DFT results

| compound | case | functional | remark | +2/-1 trap level above the valence band edge of amorphous InGaZnO$_4$ [eV] |
|---|---|---|---|---|
| O vacancy with added N near the amorphous SiO$_2$/amorphous InGaZnO$_4$ interface (model 2) | depth in a-InGaZnO$_4$ = 1.3 Å, relative to interface 2 | HISS | one site in one model; the glass itself may hold the carrier; includes a wider rearrangement of the stack; the same calculation in HSE06 missed its lab check | 2.66 |